DFT results

bare (0001)-oriented cobalt surface, surface Co atom (bonded to 9 Co, and to C of the adsorbate; 0.1 Å above the adsorbate-free surface's top heavy atom) beside intact adsorbed Pt(MeCp)Me3, coverage 1.19 per nm²; RPBE ΔSCF on r²SCAN+rVV10 geometries (remark: its lab check passed, but had no case like this; at best metastable, as a reacted form is lower; about the mean of a spin-split line); ΔBE(Co 2p3/2) vs. the substrate peak: -0.13 eV